DFT results

At the r2SCANh level, CaHfO3 in Cmcm shows a heat of formation of -3.60 eV/atom. In the lab, CaHfO3 (Pnma) shows a formation enthalpy of -433 kcal/mol, or -3.755 eV/atom (298 K).

At the r²SCAN level, ZrAlMgN3 in No. 160 shows a heat of formation of -1.51 eV/atom.

According to r²SCAN, MnNiK2O4 in No. 82 has a heat of formation of -1.63 eV/atom.

At the r²SCAN level, CrNiP2 in P63/mmc shows a heat of formation of -0.43 eV/atom.

At the r²SCAN level, KLa2NbO6 in P21/c shows a heat of formation of -3.21 eV/atom.

According to r2SCAN+rVV10, NbKO2 in No. 166 has a heat of formation of -2.37 eV/atom.

At the HSE06 level, zinc hexafluorogermanate (ZnGeF6) in No. 43 shows a heat of formation of -2.50 eV/atom.

At the r²SCAN level, La2ScAlO6 in P21/c shows a heat of formation of -3.71 eV/atom.